Calculated properties

| Formula | Space group | Case | Functional | Remark | Result |
|---|---|---|---|---|---|
| clean (110) surface of molybdenum | - | C atom (in C4H12N2Ti; bonded to 3 H and N; C-N 1.46 Å; one of 3 alike) of the adsorbed product of the step Ti(NMe2)3* → Ti(NMe2)2* + NMe2* (earlier: Ti(NMe2)4 dissociates at its bond to NMe2), coverage 0.89 per nm² | PBEsol ΔSCF on r2SCAN+rVV10 geometries | not checked against measurements; the product may have lower forms | core-level C 1s binding-energy shift (relative to C bonded to 3 H and N in gaseous Ti(NMe2)4, a mean over 8 such atoms, after adding the adsorbate-free surface's work function) -0.61 eV |
| VN | P-6m2, #187 | diffusion of interstitial Ti | PBEsol on r2SCAN geometries | not checked against measurements | energy cost of the true interstitial over the most stable form, where it replaces a host atom on its site 1.24 eV |
| PtSSe-on-PtSe2 bilayer with the PtSSe layer ordered S-Pt-Se upward, in the intermediate stacking midway between AbC AbC and AbC BcA | - | sites lettered from the bottom, anions in capitals, strained to a common lattice | HSE06-D3(BJ) on r2SCAN+rVV10 geometries | not checked against measurements | Δφ (electrostatic potential in vacuum, above minus below) 647.9 mV |
| rutile TiO2 | P42/mnm, #136 | Ga on the Ti site adjacent to the H interstitial, charge 0, C1 symmetry, local vibrational mode: the 2nd highest of 2, a bend or wag of H across its bond to O | PBEsol at r2SCAN's lattice | the perfect host has unstable modes in r2SCAN | vibrational frequency in the harmonic approximation 1017 cm-1 |
| Ta2C | P-3m1, #164 | Zr on the Ta site, rich limits set by the pure elements or spontaneous vacancies, ignoring other compounds | r²SCAN | not checked against measurements | defect formation energy of dissolved Zr, Ta-rich chemical potentials, bulk Zr reference 0.16 eV; defect formation energy of dissolved Zr, C-rich chemical potentials, bulk Zr reference -0.94 eV |
| the reaction Ti(CH3)Cl3* → Ti(CH2)Cl3* + H* on Si-terminated C54-TiSi2(111) precovered with 8.8 CH3 per nm² | - | 1.36 nm² cell | harmonic transition-state theory on rev-vdW-DF2 | this method missed its lab check on clean surfaces' barriers; the surface itself rearranges; an adsorbed state may be short-lived; it may split as it lands; the layer rearranges into a higher form than its reference, and a lower one may exist; may include a further rebuilding of the surface; may be too fast, as any rise to the separated fragments isn't counted | log₁₀ of the forward rate constant kf (s⁻¹) at 200 °C -11.3; log₁₀ of the forward rate constant kf (s⁻¹) at 300 °C -7.5; log₁₀ of the forward rate constant kf (s⁻¹) at 400 °C -4.8 |
| amorphous phase of In-Ga-Zn-O with 1:2:1 cation stoichiometry | - | O atom (bonded to 2 In and 1 Zn at 1.97 to 2.12 Å), defect-free, quenched sample 7 | LAK on r2SCAN geometries | such values missed their lab check; a learned potential made the glass | C_Q(¹⁷O) -3.48 MHz |
| ordered Ga0.75Al0.25P | P-43m, #215 | Cr on the Ga site, an ordered alloy | r²SCAN | - | nearest-neighbour Cr–P distance, charge state +1 2.32 Å; magnitude of the Cr displacement from its lattice site for defect charge +1 0.02 Å; nearest-neighbour Cr–P distance, charge state 0 2.35 Å; magnitude of the Cr displacement from its lattice site for defect charge 0 0.10 Å; nearest-neighbour Cr–P distance, charge state -1 2.39 Å; magnitude of the Cr displacement from its lattice site for defect charge -1 0.01 Å |
| monoclinic HfO2 | P21/c, #14 | Lu on the Hf site adjacent to Nb on the Hf site, charge +1, spin 1/2, about C1 symmetry, nucleus: O with 3 Hf at 2.06 to 2.16 Å, 2.65 Å from the atom with the most spin | PBEsol on HSE06 geometries | the sign means little, as η is near 1 | ¹⁷O quadrupolar coupling constant CQ 1.06 MHz |
| SiC | P63mc, #186 | S on C's site at the quadruple Shockley stacking fault (4,4) on (0001), 4H polytype, Zhdanov numbers counted towards the Si face, charge 0, relative to its hexagonal site in the bulk | r2SCAN (VASP) | not checked against measurements; the charge may not stay on the guest; a lower structure may be missing | E_site at d = 0.9 Å from the fault center (cation-face side, hexagonal layer) -0.367 eV; E_site (cubic stacking, 1.6 Å from the fault midplane toward the anion face) -0.347 eV; segregation energy in a cubic-stacked layer 3.5 Å from the fault centre towards the cation face -0.605 eV; E_site (cubic stacking, 4.1 Å from the fault midplane toward the anion face) -0.605 eV; segregation energy in a cubic-stacked layer 13.5 Å from the fault centre towards the cation face 0.097 eV |
| H interstitial in the interfacial region of HfO2 on In-terminated (001) InP | - | 0.5 Å into the amorphous HfO2 from interface 2, the lower cation-terminated (001) face of InP against HfO2, bonded to 1 H at charge +1, bonded to 1 Hf + 1 In at charge -1 | HSE06 | one site in one model; one charge is only metastable; the defect moves or rebonds away from this site; this method missed its lab check; includes rebonding | mass-weighted structural difference between the equilibrium geometries in charge states +1 and -1 13.0 amu^½ Å |
| Rh(CH2CHCH2) + O → Rh(CH2CHCH) + OH reaction with all species adsorbed on Rh(100) | - | - | rev-vdW-DF2 | this method missed its lab check | activation energy Ea (reference: reactants adsorbed separately) 0.92 eV |
| otherwise clean Si(001)-2×1 in which one P atom sits in the nearest like top site that has no bond to the site | - | reaction SiH2Cl* → SiH2* + Cl* (decomposition of an adsorbed fragment; the group's Cl moves to a surface Si atom that is three or more bonds from its site, and its Si atom bonds to a surface Si atom that is two bonds from its site) at the two atoms of one dimer (Si-SiH2Cl and Si-Cl), 2.36 nm² cell | r2SCAN+rVV10 | this method missed its lab check on barriers; a state with two lone dangling bonds may have a lower, spin-polarized form; may be too high, as neighbouring dimers tilt alike at a saddle; the reference surface relaxed to a lower form | forward reaction barrier, Ea,fwd 0.67 eV |
| MgZnO2 (Pmc21) with Al on 12.5% of the Mg sites (2.6×10²¹ cm⁻³) | - | ordered alloy, periodic array of neutral dopants, at the undoped r2SCAN lattice, no spin-orbit coupling | r²SCAN | not checked against measurements | energy shift of the top of the valence band on doping, with the cores of the host atoms lined up -0.113 eV; retained spectral weight at the valence band maximum (VBM) 93 %; Al contribution to the valence band maximum 0.2 %; host-core-aligned shift of the conduction band minimum (CBM) with doping -0.191 eV; remaining spectral weight at the bottom of the conduction band 98 %; Al character at the bottom of the conduction band 2.3 % |
| substitutional Hf on the Ta site 0.9 Å below the N-terminated ε-TaN(10-11) surface | - | - | BEEF-vdW on rescaled rev-vdW-DF2 geometries | the same calculation in rev-vdW-DF2 missed its lab check on pure metals | reaction energy ΔE for host + Hf(s) → Hf-substituted host + Ta(s) -0.95 eV; energy of the impurity at this site relative to the same kind of site 3.3 Å deep (negative means more stable here) -0.31 eV |
| pristine ZrN(100) | - | ordered monolayer of the amine C6H7N (R-NH2 → RNH2*, R = phenyl), 3.18 molecules per nm², 1 per cell | rev-vdW-DF2 | this kind of calculation missed its lab check | SAM thickness (uncoated surface's top atom to molecules' top atom, H atoms excluded) 5.0 Å |